First-principles data

HSE06 predicts that monoclinic Hf29SrSi18 in Cm has a density of states N(E) averaged over approximately E_F ± 0.4 eV of 0.368 states/eV per atom.

r2SCAN+SOC gives Nb substituting for Hf (12-fold site) in Hf6VAs2 in P31m (1 in 18) (remark: doubtful: it includes the strain energy of another functional's geometry) a substitution energy E_sub of -0.08 eV.

HSE12s gives the (10-10) face of hexagonal Al6Zn2Ni in P-62m (thickness t = 6.0 Å) a density of states N(E) averaged over approximately E_F ± 0.2 eV of 0.291 states/eV per atom.

PBEsol predicts that a (001) film of AlGaSc (approximately 8 Å thick, indexed in the unit cell of the ordered structure) has a density of states N(E) averaged over approximately E_F ± 0.2 eV of 0.631 states/eV per atom.